Relaxed structures from a DFT study of B on Ga's site at the Ga core of the 90° Shockley partial in GaAs (F-43m)

They can include metastable forms and reference structures, such as a clean host or a free molecule. Learned potentials proposed many of the starting structures, and made any amorphous part.

The host after the guest has left (288 As and 288 Ga atoms), relaxed in r2SCAN:
576
Lattice="19.6274 -19.6999 0.0151 21.968 19.6999 -0.0305 0 0 16.0337" pbc="T T T"
As 20.445 -16.823 0.046
Ga 22.726 -15.987 0.039
As 15.678 -13.536 0.028
As 22.623 -13.531 0.021
Ga 17.995 -12.715 0.026
Ga 24.898 -12.666 0.008
As 10.976 -10.26 0.031
As 17.964 -10.252 0.015
Ga 13.308 -9.432 0.008
Ga 20.281 -9.435 0.008
As 20.317 -6.975 0
Ga 15.694 -6.164 0.001
Ga 8.609 -6.113 0.027
As 36.232 -3.781 -0.009
As 8.534 -3.642 0.034
Ga 3.825 -2.87 0.042
As 38.254 -0.433 0.001
Ga 14.407 0.663 -0.006
As 35.452 2.819 0.023
As 7.622 2.899 0.003
Ga 30.605 3.601 0.042
Ga 37.759 3.702 0.016
As 30.603 6.094 0.014
As 23.583 6.17 -0.012
Ga 32.939 6.946 0.005
Ga 19 6.999 -0.015
Ga 25.921 6.977 -0.007
As 19.015 9.444 -0.005
As 25.952 9.441 -0.002
Ga 14.432 10.225 0.005
Ga 21.32 10.265 -0.006
Ga 28.28 10.262 0.009
As 14.406 12.656 0.037
As 21.285 12.717 0.002
As 28.258 12.733 0.003
Ga 16.691 13.483 -0.012
Ga 23.589 13.541 0.002
As 23.49 15.995 0.008
Ga 18.857 16.803 0
As 3.507 -0.415 0.131
Ga 1.17 0.423 0.087
Ga 8.015 0.442 0.1
Ga 31.885 -3.007 0.151
As 32.45 -0.621 0.624
As 34.697 -0.605 1.785
Ga 11.056 0.67 1.784
As 12.218 -3.607 1.891
As 28.757 -0.466 1.886
Ga 24.323 0.429 1.915
As 16.985 -16.821 2.044
Ga 19.284 -15.988 2.044
As 19.166 -13.534 2.028
As 26.039 -13.491 2
Ga 14.465 -12.759 2.031
Ga 21.467 -12.712 2.022
As 14.46 -10.271 2.021
As 21.433 -10.257 2.01
As 28.299 -10.237 1.983
Ga 30.612 -9.492 1.987
Ga 9.812 -9.409 2.038
Ga 16.792 -9.446 2.021
Ga 23.732 -9.426 2.005
As 30.603 -7.072 1.986
As 16.834 -6.973 2.018
As 23.762 -6.976 1.994
As 9.818 -6.913 2.03
Ga 19.17 -6.159 2.004
Ga 26.068 -6.162 1.984
Ga 12.165 -6.096 1.964
As 19.296 -3.695 2.002
As 26.159 -3.709 1.971
Ga 35.106 -3.019 2.009
Ga 14.635 -2.875 1.964
Ga 21.636 -2.858 1.983
Ga 28.469 -2.922 1.973
As 15.069 -0.419 2.025
As 21.96 -0.41 1.969
Ga 17.442 0.433 1.984
Ga 39.28 0.423 2.025
As 4.244 2.877 2.028
As 17.692 2.881 1.985
As 24.635 2.874 1.969
As 10.893 3.056 1.956
Ga 34.154 3.555 2.015
Ga 20.019 3.712 1.983
Ga 27.02 3.659 1.977
Ga 6.484 3.774 1.993
Ga 13.204 3.8 2.018
As 27.089 6.132 1.989
As 34.097 6.063 2.005
As 13.254 6.222 1.987
As 20.119 6.165 1.992
Ga 29.439 6.934 2.025
Ga 8.686 7.04 1.953
Ga 15.564 6.989 1.998
Ga 22.439 6.992 1.994
As 15.573 9.421 2.007
As 22.472 9.448 2.001
As 29.459 9.424 2.012
Ga 17.865 10.253 2.003
Ga 24.791 10.271 2.003
As 17.825 12.698 2.01
As 24.767 12.732 2.008
Ga 20.114 13.528 2.005
Ga 27.086 13.567 2.013
As 20.005 15.979 2.008
Ga 22.286 16.815 2.006
As 21.978 19.273 2.023
Ga 32.893 -6.297 2.083
As 5.042 -3.668 2.051
Ga 7.358 -2.79 2.078
Ga 4.692 0.435 2.106
As 31.703 2.762 2.097
As 32.856 -3.877 2.177
As 7.099 -0.326 2.232
Ga 31.028 0.37 2.325
As 11.741 -0.42 3.83
As 25.342 -0.421 3.95
Ga 27.659 0.383 3.886
As 20.438 -16.827 4.047
Ga 22.722 -15.992 4.047
As 15.669 -13.552 4.033
As 22.611 -13.543 4.028
Ga 17.988 -12.728 4.029
Ga 24.895 -12.712 4.021
As 10.977 -10.273 4.036
As 17.963 -10.265 4.02
As 24.856 -10.269 4.007
Ga 27.148 -9.463 3.994
Ga 13.299 -9.409 4.019
Ga 20.279 -9.444 4.013
As 20.318 -6.985 4.003
As 27.148 -7.035 3.99
As 13.318 -6.916 4
Ga 29.46 -6.323 3.988
Ga 22.631 -6.153 3.995
Ga 15.669 -6.122 4.015
Ga 8.663 -6.035 4.045
As 29.451 -3.914 3.963
As 22.747 -3.698 3.982
As 15.761 -3.644 4.017
Ga 3.788 -2.876 4.041
Ga 18.146 -2.856 3.997
Ga 25.063 -2.871 3.97
Ga 11.135 -2.841 3.954
As 3.463 -0.419 4.044
As 18.462 -0.405 4.029
As 38.078 -0.431 3.965
Ga 1.128 0.417 4.036
Ga 20.837 0.429 3.983
Ga 35.678 0.394 3.98
As 28.149 2.817 4.002
As 35.409 2.847 4.013
As 14.287 2.901 3.988
As 21.141 2.876 3.983
As 7.553 3.008 4.028
Ga 16.597 3.713 3.999
Ga 23.488 3.703 3.977
Ga 37.743 3.685 4.006
Ga 9.8 3.88 4.024
As 16.677 6.159 4.002
As 23.593 6.163 3.99
As 9.828 6.287 3.962
Ga 32.939 6.928 4.017
Ga 12.132 7.032 3.998
Ga 18.983 6.984 3.999
Ga 25.931 6.979 3.993
As 19.005 9.433 4.006
As 25.968 9.45 4.001
As 12.128 9.451 3.992
Ga 14.438 10.209 4.021
Ga 21.309 10.261 4.005
Ga 28.3 10.285 4.012
As 21.269 12.713 4.01
As 28.301 12.771 4.012
Ga 16.678 13.51 4.021
Ga 23.573 13.535 4.008
As 23.461 15.989 4.011
Ga 18.837 16.819 4.005
As 36.211 -3.745 4.053
As 8.673 -3.522 4.057
Ga 14.029 0.464 4.059
Ga 30.573 3.608 4.095
As 30.591 6.095 4.054
As 14.417 12.629 4.054
Ga 31.673 -3.044 4.167
Ga 8.073 0.629 4.348
As 31.145 -0.641 4.588
Ga 10.275 0.63 5.456
As 28.87 -0.636 5.739
As 10.936 2.953 5.944
As 16.95 -16.831 6.048
Ga 19.257 -16.006 6.046
As 19.151 -13.548 6.037
As 26.031 -13.495 6.04
Ga 14.5 -12.72 6.039
Ga 21.454 -12.726 6.032
As 21.42 -10.27 6.02
As 14.479 -10.247 6.02
As 28.294 -10.238 6.002
Ga 30.603 -9.473 6.013
Ga 9.815 -9.416 6.043
Ga 16.806 -9.433 6.02
Ga 23.718 -9.442 6.009
As 30.591 -7.054 6.015
As 16.845 -6.967 6.005
As 23.741 -6.994 6.001
As 9.822 -6.919 6.045
Ga 19.177 -6.155 6.003
Ga 26.045 -6.196 5.994
Ga 12.166 -6.08 6.026
As 26.106 -3.753 5.981
As 4.998 -3.707 6.035
As 19.303 -3.696 5.989
As 12.22 -3.586 6.033
Ga 28.41 -3.033 5.951
Ga 21.641 -2.862 5.987
Ga 35.037 -2.897 6.045
Ga 7.295 -2.819 6.047
Ga 14.625 -2.792 6.047
As 21.957 -0.413 5.978
As 34.72 -0.447 6.025
Ga 17.315 0.43 6.049
Ga 24.29 0.434 5.969
Ga 39.22 0.408 6.001
As 4.22 2.877 6.043
As 17.695 2.872 6.001
As 24.616 2.879 5.988
Ga 20.019 3.7 5.99
Ga 26.986 3.686 5.984
Ga 13.218 3.758 6
As 34.149 6.139 6.023
As 13.255 6.193 5.989
As 20.121 6.157 5.998
As 27.078 6.15 6.004
Ga 8.684 7.037 5.985
Ga 15.556 6.987 6.011
Ga 22.439 6.981 5.996
Ga 29.426 6.957 6.041
As 15.572 9.422 6.026
As 22.468 9.437 6.004
As 29.454 9.438 6.024
Ga 17.863 10.256 6.011
Ga 24.786 10.253 6.006
As 17.823 12.701 6.022
As 24.75 12.712 6.008
Ga 20.108 13.544 6.012
Ga 27.064 13.537 6.01
As 19.998 15.997 6.015
Ga 22.281 16.828 6.013
As 21.971 19.286 6.007
Ga 32.888 -6.274 6.061
As 32.835 -3.859 6.118
As 6.749 -0.405 6.128
Ga 4.469 0.416 6.087
As 31.887 2.837 6.098
Ga 34.227 3.668 6.055
Ga 6.471 3.769 6.054
As 14.919 -0.335 6.173
Ga 32.39 0.427 6.349
As 10.172 -0.396 7.709
Ga 10.804 -2.79 7.938
As 25.487 -0.421 7.912
Ga 27.896 0.397 7.861
As 15.672 -13.547 8.048
As 22.608 -13.542 8.038
Ga 17.987 -12.722 8.043
Ga 24.883 -12.68 8.03
As 17.961 -10.258 8.029
As 24.855 -10.243 8.018
Ga 13.308 -9.433 8.029
Ga 20.277 -9.438 8.024
Ga 27.152 -9.437 8.004
As 13.35 -6.954 8.005
As 20.314 -6.977 8.012
As 27.16 -7.007 8.004
Ga 22.631 -6.15 8.007
Ga 29.462 -6.238 8.014
Ga 8.59 -6.131 8.048
Ga 15.695 -6.149 8.013
As 29.479 -3.816 7.99
As 15.824 -3.688 7.997
As 22.751 -3.69 7.995
As 36.189 -3.729 8.044
Ga 18.184 -2.869 7.999
Ga 25.075 -2.86 7.989
As 18.533 -0.424 7.982
As 38.172 -0.427 8.034
Ga 20.856 0.428 7.975
As 28.186 2.843 7.964
As 35.429 2.806 8.043
As 7.622 2.887 8.023
As 21.144 2.876 7.995
As 14.364 3.013 8.004
Ga 23.482 3.708 7.994
Ga 37.732 3.687 8.036
Ga 9.854 3.8 7.957
Ga 16.646 3.774 8.003
As 30.601 6.093 8.04
As 9.832 6.228 7.971
As 16.712 6.203 8.01
As 23.584 6.163 8.004
Ga 32.943 6.933 8.035
Ga 12.129 7.012 7.99
Ga 19.008 7.012 8.003
Ga 25.92 6.97 8.011
As 12.129 9.434 7.992
As 25.948 9.433 8.015
As 19.021 9.455 8.012
Ga 14.426 10.24 8.028
Ga 28.274 10.25 8.03
Ga 21.322 10.275 8.008
As 21.279 12.725 8.012
As 28.244 12.717 8.022
Ga 16.665 13.531 8.019
Ga 23.582 13.544 8.013
As 23.476 15.997 8.013
Ga 18.825 16.82 8.02
As 20.421 -16.831 8.054
Ga 22.701 -15.997 8.052
As 10.979 -10.269 8.051
As 8.499 -3.67 8.055
Ga 31.744 -2.996 8.118
Ga 3.808 -2.869 8.052
As 3.462 -0.418 8.126
Ga 35.806 0.329 8.104
Ga 1.119 0.412 8.067
Ga 7.886 0.407 8.117
Ga 30.599 3.602 8.076
As 14.392 12.67 8.063
Ga 13.872 0.635 8.26
As 32.218 -0.682 8.441
Ga 11.642 0.633 9.334
As 12.237 -3.572 9.882
As 28.74 -0.478 9.948
Ga 24.337 0.425 9.929
As 10.969 2.951 9.928
As 19.163 -13.538 10.046
As 26.038 -13.499 10.016
Ga 21.462 -12.716 10.04
As 14.462 -10.274 10.039
As 21.428 -10.26 10.028
As 28.299 -10.236 9.999
Ga 30.611 -9.478 10.007
Ga 16.794 -9.447 10.034
Ga 23.726 -9.428 10.024
As 30.606 -7.06 10.005
As 16.837 -6.976 10.026
As 23.752 -6.978 10.015
As 9.827 -6.907 10.043
Ga 19.172 -6.159 10.019
Ga 26.056 -6.166 10.007
Ga 12.171 -6.063 9.972
As 19.302 -3.697 10.011
As 26.144 -3.716 10
Ga 21.642 -2.857 10
Ga 28.452 -2.93 9.994
Ga 14.675 -2.817 9.978
As 15.222 -0.405 10.013
As 21.978 -0.41 9.97
Ga 17.507 0.425 10.006
Ga 39.301 0.413 10.03
As 4.23 2.873 10.039
As 17.723 2.879 9.999
As 24.64 2.873 9.988
Ga 20.03 3.713 10.001
Ga 27.022 3.659 9.997
Ga 6.475 3.761 9.994
Ga 13.206 3.85 9.968
As 34.103 6.047 10.033
As 27.092 6.133 10.008
As 20.13 6.166 10.006
As 13.271 6.261 10.007
Ga 8.687 7.04 9.963
Ga 15.576 7.014 10.01
Ga 22.443 6.995 10.008
As 15.58 9.444 10.025
As 29.463 9.423 10.033
As 22.473 9.451 10.014
Ga 17.87 10.271 10.014
Ga 24.79 10.272 10.018
As 17.827 12.713 10.017
As 24.761 12.732 10.02
Ga 20.115 13.539 10.017
Ga 27.078 13.564 10.028
As 20.008 15.985 10.014
Ga 22.287 16.818 10.017
As 21.999 19.275 10.036
As 16.975 -16.829 10.061
Ga 19.269 -15.995 10.059
Ga 14.463 -12.762 10.053
Ga 9.816 -9.404 10.055
Ga 32.883 -6.22 10.096
As 32.854 -3.799 10.143
As 5.026 -3.674 10.062
Ga 7.34 -2.8 10.1
Ga 35.093 -2.829 10.057
As 34.644 -0.444 10.09
Ga 4.647 0.427 10.117
As 31.723 2.73 10.107
Ga 34.178 3.528 10.061
Ga 29.444 6.93 10.051
As 7.03 -0.346 10.257
Ga 31.054 0.326 10.281
As 11.774 -0.356 11.658
Ga 11.181 -2.754 11.938
Ga 27.64 0.391 11.914
Ga 35.957 0.379 11.925
As 14.297 2.89 11.945
Ga 9.835 3.843 11.934
As 22.614 -13.542 12.045
Ga 17.998 -12.717 12.047
Ga 24.898 -12.71 12.031
As 17.969 -10.257 12.037
As 24.859 -10.266 12.024
Ga 27.151 -9.457 12.007
Ga 13.298 -9.403 12.032
Ga 20.282 -9.438 12.032
As 20.319 -6.98 12.022
As 27.153 -7.029 12.008
As 13.32 -6.908 12.007
Ga 29.464 -6.309 12.004
Ga 15.677 -6.135 12.025
Ga 22.63 -6.149 12.017
As 29.468 -3.901 11.983
As 15.783 -3.667 12.014
As 22.747 -3.694 12.007
As 36.24 -3.736 12.03
Ga 18.166 -2.864 12.014
Ga 25.065 -2.87 12.001
As 18.564 -0.421 12.021
As 25.331 -0.42 11.982
Ga 14.068 0.431 11.967
Ga 20.9 0.431 12.001
As 28.154 2.818 12.022
As 21.156 2.882 12.002
As 7.57 3.001 12.023
Ga 16.594 3.711 11.989
Ga 23.496 3.71 11.996
Ga 37.754 3.699 12.032
As 16.685 6.158 12.008
As 23.598 6.171 12.007
As 9.838 6.264 11.956
Ga 32.943 6.928 12.032
Ga 12.13 7.049 12.001
Ga 18.988 6.985 12.007
Ga 25.934 6.987 12.008
As 19.011 9.433 12.013
As 12.129 9.467 12.012
As 25.971 9.458 12.017
Ga 14.437 10.238 12.03
Ga 21.313 10.263 12.018
Ga 28.304 10.295 12.028
As 21.275 12.715 12.021
As 28.308 12.782 12.025
Ga 16.69 13.526 12.028
Ga 23.576 13.537 12.023
As 23.467 15.991 12.024
Ga 18.874 16.819 12.03
As 20.438 -16.826 12.064
Ga 22.722 -15.993 12.06
As 15.686 -13.54 12.052
As 10.978 -10.272 12.053
Ga 8.673 -6.015 12.052
As 8.704 -3.501 12.059
Ga 3.794 -2.877 12.058
As 3.489 -0.417 12.09
As 38.284 -0.428 12.066
Ga 1.156 0.42 12.06
As 35.457 2.828 12.058
Ga 30.595 3.571 12.105
As 30.602 6.073 12.075
As 14.419 12.662 12.056
Ga 31.697 -3.03 12.162
Ga 8.059 0.614 12.332
As 31.224 -0.629 12.643
Ga 10.333 0.686 13.3
As 28.905 -0.602 13.747
As 34.89 -0.452 13.95
As 10.927 2.983 13.923
Ga 13.204 3.763 13.912
Ga 21.465 -12.716 14.05
As 21.429 -10.26 14.038
As 14.48 -10.24 14.034
As 28.306 -10.236 14.012
Ga 30.61 -9.459 14.032
Ga 16.809 -9.433 14.038
Ga 23.728 -9.432 14.026
As 16.846 -6.969 14.024
As 23.753 -6.983 14.021
As 30.608 -7.034 14.031
Ga 19.178 -6.157 14.025
Ga 26.06 -6.183 14.013
Ga 12.169 -6.071 14.031
As 19.306 -3.699 14.014
As 26.137 -3.74 14.007
As 12.222 -3.572 14.03
Ga 28.444 -2.994 13.965
Ga 14.642 -2.873 14.048
Ga 21.644 -2.86 14.012
Ga 35.104 -2.913 14.026
Ga 7.326 -2.826 14.049
As 15.072 -0.42 14.013
As 21.963 -0.412 14.017
Ga 17.451 0.433 14.012
Ga 24.284 0.443 13.997
Ga 39.373 0.429 14.049
As 17.697 2.881 14.003
As 24.62 2.886 14.008
Ga 20.026 3.709 14.005
Ga 26.989 3.696 13.996
Ga 6.488 3.773 14.044
As 34.155 6.146 14.041
As 13.257 6.195 13.99
As 20.124 6.163 14.012
As 27.079 6.159 14.019
Ga 8.696 7.033 13.976
Ga 15.558 6.991 14.006
Ga 22.443 6.987 14.011
Ga 29.43 6.958 14.049
As 15.574 9.425 14.031
As 22.471 9.443 14.02
As 29.457 9.442 14.037
Ga 17.871 10.246 14.018
Ga 24.789 10.261 14.022
As 17.839 12.686 14.02
As 24.758 12.72 14.025
Ga 20.124 13.532 14.031
Ga 27.074 13.547 14.024
As 20.027 15.981 14.034
Ga 22.307 16.822 14.039
As 16.979 -16.824 14.074
Ga 19.277 -15.993 14.071
As 19.165 -13.536 14.056
As 26.041 -13.49 14.05
Ga 14.506 -12.712 14.05
Ga 9.816 -9.407 14.054
As 9.827 -6.909 14.054
Ga 32.907 -6.256 14.076
As 32.881 -3.83 14.123
As 5.016 -3.696 14.053
Ga 4.523 0.427 14.13
As 31.929 2.804 14.128
As 4.237 2.883 14.057
Ga 34.261 3.679 14.054
As 22.072 19.286 14.064
As 6.832 -0.404 14.18
Ga 32.627 0.416 14.352
As 10.464 -0.328 15.72
As 25.477 -0.415 15.932
Ga 27.879 0.41 15.851
Ga 9.834 3.827 15.929
As 24.875 -10.225 16.032
Ga 27.176 -9.416 16.015
As 13.345 -6.952 16.017
As 27.2 -6.975 16.018
Ga 29.508 -6.185 16.028
Ga 22.635 -6.149 16.025
As 15.825 -3.699 16.025
As 22.756 -3.69 16.016
As 29.566 -3.734 16.01
Ga 18.186 -2.875 16.022
Ga 25.078 -2.855 16.001
Ga 10.857 -2.783 15.976
As 18.522 -0.426 16.019
Ga 20.853 0.433 16.01
Ga 35.941 0.373 15.955
As 21.138 2.88 16.014
As 28.188 2.851 15.974
As 14.285 3.04 15.994
Ga 23.481 3.715 16.011
Ga 16.638 3.76 16.009
As 9.833 6.245 15.982
As 16.691 6.192 16.017
Ga 12.134 7.001 15.996
As 12.134 9.425 16.008
